Computed values

formula & space group & system & functional & remark & cell volume per atom [Å^3/atom] \\
\hline
Ag$_{2}$SrI$_{4}$ & C2/m & - & GGA-PBEsol & - & 38.0 \\
CsCdP & P-6m2 & - & PET-OMAD-S (machine-learned potential) & - & 31.7 \\
Ta$_{10}$AgAu & C2/m & - & r²SCAN-L & - & 18.0 \\
Cu$_{7}$Co & Fm-3m & - & r²SCAN & not the ground state & 11.5 \\
ZnTlAlSe3Te & P1 & - & r²SCAN & - & 27.9 \\
YInSe$_{2}$ & R-3m & - & MACE-MPA-0 (machine-learned potential) & - & 29.4 \\
In$_{3}$Al$_{4}$P$_{4}$As$_{3}$ & R3m & - & GGA-PBEsol & - & 23.5 \\
NaTlCu$_{2}$Te$_{2}$ & P-3m1 & - & WC & - & 25.1 \\
Y$_{4}$BiAsO$_{4}$ & Cmmm & - & MACE-MPA-0 (machine-learned potential) & - & 19.6 \\
CaOs$_{2}$Al$_{3}$ & P4/mmm & - & SevenNet-0 (machine-learned potential) & - & 16.7 \\
Lu$_{2}$VAsO$_{8}$ & I-4m2 & - & SevenNet-l3i5 (machine-learned potential) & - & 13.0 \\
NaCuHgSnSe$_{4}$ & I-4 & - & r²SCAN & - & 27.4 \\
CdSn2I6 & C2/m & +1% uniaxial strain along [100] & rVV10 & - & 40.1 \\
chalcopyrite CdSiAs2 & I-42d & - & HSE06 & - & 24.0 \\
LaSbO$_{3}$ & R3m & - & PET-OMAD-S (machine-learned potential) & - & 21.1 \\
CaZn2TeO6 & R3 & - & GGA-PBEsol & - & 11.8 \\